First-principles data

DD-PBE0 on HSE06 geometries gives the v_In defect in bixbyite indium oxide in #206 (charge +1, spin 1, on the In site with 6 O at a mean 2.19 Å, about C1 symmetry, nucleus: In with 6 O at 2.12 to 2.47 Å, 4.17 Å from the atom with the most spin, mean of 2 alike) (remark: a lower, rearranged state exists; the state is in doubt) a quadrupole coupling eQVzz/h of ¹¹⁵In of 213 MHz and a net spin on the atom (in its Voronoi cell) of -0.001 electrons.

PBEsol on HSE06 geometries predicts that a vacancy of O next to a vacancy of Zn in InGaZnO4 in P2/m (Ga and Zn ordered in rows, charge +1, spin 1/2, on the O site with 2 Ga and 2 Zn at a mean 1.99 Å, about C1 symmetry, nucleus: In with 6 O at 2.13 to 2.23 Å, 2.22 Å from the atom with the most spin) has a quadrupole coupling eQVzz/h of ¹¹⁵In of 191 MHz and a net spin on the atom (in its Voronoi cell) of -0.004 electrons.